DFT results

crystal	symmetry	case	theory	lowest zone-centre optic mode frequency (negative when imaginary) [cm-1]	directionally averaged lattice thermal conductivity κL at 300 K [W m⁻¹ K⁻¹]	average lattice thermal conductivity of the isotopically pure crystal at 300 K [W m⁻¹ K⁻¹]
GaAl₂As₂Sb	Imm2	+2.4% biaxial strain parallel to (010)	r2SCAN	79.37	30.22	30.78